Computed values

Formula, Case, Functional, Remark, Nuclear quadrupole coupling constant C_Q of ¹⁷O [MHz]
low-density a-InGaZnO4 (ρ = 5.24 g/cm³), "O atom (bonded to 2 In and 1 Zn; 3.30 Å from the defect) at an O vacancy (charge 0; the missing O was bonded to 3 In and 1 Zn; nearest metals In at 1.5 Å, In at 2.0 Å, Zn at 2.8 Å, In at 2.8 Å and In at 3.3 Å)", LAK on r²SCAN geometries, such values missed their lab check; a learned potential made the glass, 4.04